DFT results

Ge incorporated on the Ga sublattice (site 1 of 3) in ordered Ga1.5Al0.5O3 (R3) (1-in-12 replacement) was studied in DFT-PBEsol (remark: doubtful: it includes the strain energy of another functional's geometry), where its substitution energy equals 2.41 eV. Ag substituting for Cu (site 3 of 3) in η2-AlCu (C2/m) (1 in 15) was studied in DFT-PBE (remark: doubtful: it includes the strain energy of another functional's geometry), where its substitution energy equals 0.63 eV. Ga incorporated on the Si sublattice in silica (P6322) (1-in-12 replacement) was studied in DFT-PBE (remark: doubtful), where its substitution energy equals 5.62 eV. Br incorporated on the S sublattice in ordered CdSe0.75S0.25 (P-43m) (1-in-4 replacement) was studied in DFT-PBEsol (remark: doubtful: it includes the strain energy of another functional's geometry), where its substitution energy equals 0.41 eV.